tin tungsten oxide SnWO5 (I4mm) / GGA-PBEsol (remark: without LO-TO splitting) / highest optical phonon frequency at Γ: 1015 cm^-1